First-principles data

According to PBE, ordered Na0.5Li0.5S (P63/mmc, no. 194) has an energy relative to the P3m1 order with 50% unlike pairs of 25.91 meV/atom.